Calculated properties

Within r2SCAN meta-GGA, Au on C's site in 3C-SiC [F-43m] (charge +1) (remark: rough, as its electronic state depends on the k-points) is found to have an Au–Si distance to the 3 nearest Si neighbors of 2.32 angstrom, an Au–Si stretching force constant for the 3 nearest Si neighbors of 10.0 eV/Å², a 4th shortest Au–Si interatomic distance of 2.34 angstrom and an Au–Si stretching force constant for the 4th nearest Si atom of 10.8 eV/Å².